Computed values

HSE06 run on O interstitial near the amorphous HfO₂/amorphous SiO₂ interface, host: amorphous HfO₂, depth from interface 2: 2.1 Å, coordination at charge 0: 1 Hf + 1 Si, at charge -2: 2 Hf + 1 Si (remark: one site in one model; a metastable level; its depth differs with its charge; this method missed its lab check; includes rebonding) finished: ε_vert(-1→-2) − E_VBM(a-HfO₂) = 3.67 eV, reorganization energy in the final charge state, q = -1 → -2 = 2.03 eV, mass-weighted displacement ΔQ between charge states -1 and -2 = 7.2 amu^½ Å